First-principles data

1. Ca2SrTi3O9 (Amm2): rigid-ion Morse (force field) (remark: doubtful) volume 11.6 Å³/atom
2. ordered W₀.₅Mo₀.₅S₂, sheet: PBE lattice constant a 3.185 Å, lattice constant b 11.04 Å, mean distance to the nearest neighbour 2.414 Å, height between the outermost atoms 3.141 Å
3. Fe₂Co₂PtNi (P4mm, #99): SevenNet-0 (machine-learned potential) lowest optical phonon at the zone centre (negative if imaginary) 78.76 cm⁻¹
4. Mg₂TiGeO₆ (R3, #146), ε_biax = +3.6% in the (0001) plane, all other strains zero: MACE-MPA-0+D3(BJ) (machine-learned potential) energy relative to the unstrained cell 35.02 meV/atom, mean in-plane stress, positive in tension 14.44 GPa
5. NbMoN2 (P-6m2), +1% biaxial strain in the (0001) plane: r2SCAN computed band gap 0.00 eV
6. MgCr₆Al₂GaAs₃ (P6̄m2, #187), +0.5% (0001) biaxial strain: PET-OMAD-S (machine-learned potential) energy relative to the unstrained cell 0.769 meV/atom, mean in-plane stress, positive in tension 1.782 GPa
7. double perovskite Na₂LiAlH₆, -1% axial strain in the [110] direction: PBEsol volume 9.6 Å³/atom
8. ordered AlP₀.₅As₀.₅ (R3m, #160), ε_biax = +2.4% in the (0001) plane, all other strains zero: PBE static dielectric constant 11.4
9. HfTaPd₂Si₄ (Pm, #6): PBEsol density of states within about 0.2 eV of the Fermi level 0.314 states/eV per atom
10. palladium (I4/mmm, #139): PBEsol density of states within about 0.2 eV of the Fermi level 1.505 states/eV per atom, mean Fermi velocity 4.203 10⁵ m/s, energy relative to the fcc structure 43.37 meV/atom
11. CdHgBr₂I₂ (P4̄m2, #115): PBE+D3(BJ) volume 36.7 Å³/atom
12. antifluorite Na2Se (Fm-3m): GLLB-SC mean electron effective mass 0.31 m_e
13. BiAs₃Se₂Te₄ (Imm2, #44): r2SCAN (remark: doubtful: it includes the strain energy of another functional's geometry) formation energy 0.11 eV/atom
14. Pb₃ZnTe₄ (Cmmm, #65): HSE06 computed band gap 0.00 eV
15. GeSi₁₁ (P4̄m2, #115): HSEsol computed smallest direct gap 1.185 eV
16. bridgmanite (magnesium metasilicate): LDA formation energy -3.12 eV/atom; vs expt.: formation enthalpy = -1445.1 kJ/mol (perovskite, 298.15 K)